Computed values

According to GGA-PBEsol, tetragonal CdMgTe₂ in No. 115 has a cell parameter a of 4.581 Å, a length of lattice vector c of 6.441 Å, a density of 4.815 g/cc, a mean nearest-neighbor separation of 2.793 Å and a Cd–neighbour distance averaged over the 4 closest atoms of 2.814 Å. At the GGA-PBEsol level, diamond cubic silicon shows a cell parameter a of 5.432 Å, a density of 2.328 g/cc, a mean nearest-neighbor separation of 2.352 Å and a Si–neighbour distance averaged over the 4 closest atoms of 2.352 Å. Experiment gives it a = 5.431 Å (cubic (FCC lattice)) and a density of 2.33 g/cm³ (cubic, 298 K). According to PBE+D3(BJ), a two-dimensional crystal of SnS₂ (tin disulfide) (two layers, parallel, S over Sn) has a cell parameter a of 3.659 Å, a mean nearest-neighbor separation of 2.579 Å, a thickness d from the bottommost to the topmost atom of 8.904 Å and a centre-to-centre interlayer spacing of 5.942 Å. According to GGA-PBE, orthorhombic AlAsInSb in No. 25 has a cell parameter a of 4.354 Å, a lattice parameter b of 4.400 Å, a length of lattice vector c of 6.191 Å, a density of 4.739 g/cc, a mean nearest-neighbor separation of 2.617 Å and an As–neighbour distance averaged over the 4 closest atoms of 2.621 Å. At the PBE+D3(BJ) level, a two-dimensional crystal of GaInSSe (two layers, parallel, S over a hollow) shows a cell parameter a of 3.820 Å, a mean nearest-neighbor separation of 2.508 Å, a thickness d from the bottommost to the topmost atom of 13.04 Å and a centre-to-centre interlayer spacing of 8.023 Å. According to GGA-PBE, tetragonal tungsten trioxide in No. 129 has a cell parameter a of 5.343 Å, a length of lattice vector c of 4.015 Å, a density of 6.718 g/cc, a mean nearest-neighbor separation of 1.830 Å and a W–neighbour distance averaged over the 5 closest atoms of 1.878 Å. As measured, it has a = 5.25, c = 3.915 Å (tetragonal, above 700 °C). As measured, WO3 (P21/c) has a density of 7.16 g/cm³. At the PBE+D3(BJ) level, a two-dimensional crystal of B₂S₂Te (two layers, parallel, S over S) shows a cell parameter a of 3.097 Å, a mean nearest-neighbor separation of 2.044 Å, a thickness d from the bottommost to the topmost atom of 16.50 Å and a centre-to-centre interlayer spacing of 10.01 Å. At the PBE+D3(BJ) level, a two-dimensional crystal of SbScSe₂Te (two layers, parallel, Te over Sb) shows a cell parameter a of 3.979 Å, a mean nearest-neighbor separation of 2.799 Å, a thickness d from the bottommost to the topmost atom of 16.58 Å and a centre-to-centre interlayer spacing of 9.809 Å. At the GGA-PBE level, orthorhombic Si₂Sn in No. 74 shows a cell parameter a of 4.075 Å, a lattice parameter b of 12.44 Å, a length of lattice vector c of 5.871 Å, a density of 3.903 g/cc, a mean nearest-neighbor separation of 2.453 Å and a Si–neighbour distance averaged over the 4 closest atoms of 2.456 Å. At the PBE+D3(BJ) level, a two-dimensional crystal of BeCSSi (two layers, turned 180°, S over C) shows a cell parameter a of 3.207 Å, a mean nearest-neighbor separation of 1.890 Å, a thickness d from the bottommost to the topmost atom of 9.696 Å and a centre-to-centre interlayer spacing of 6.550 Å. According to PBE+D3(BJ), a two-dimensional crystal of GaInTe₂ (two layers, turned 180°, Te over a hollow) has a cell parameter a of 4.192 Å, a mean nearest-neighbor separation of 2.692 Å, a thickness d from the bottommost to the topmost atom of 13.71 Å and a centre-to-centre interlayer spacing of 8.402 Å. At the PBE+D3(BJ) level, In2Ga2SSe3 in P3m1 shows a cell parameter a of 3.847 Å, a length of lattice vector c of 16.26 Å, a density of 5.085 g/cc, a mean nearest-neighbor separation of 2.542 Å and a Ga–neighbour distance averaged over the 4 closest atoms of 2.505 Å.